r²SCAN run on Ta3WMo2 (P4/mmm) finished: width of the energy range where the principal components of Re ε differ in sign = 0.00 eV, ⟨ε_2^inter⟩ (800–2500 nm) = 28